According to r2SCAN, an Ir-for-Al substitution in ordered Ga₀.₂₅Al₀.₇₅P (space group P4̄3m) (alloy with an ordered atomic arrangement) (remark: this charge state isn't settled) has a shortest Ir–P separation, defect charge 0 of 2.30 Å, an off-center displacement of Ir (charge state 0) of 0.14 Å, a shortest Ir–P separation, defect charge -1 of 2.33 Å, an off-center displacement of Ir (charge state -1) of 0.01 Å, a shortest Ir–P separation, defect charge -2 of 2.31 Å and an off-center displacement of Ir (charge state -2) of 0.14 Å.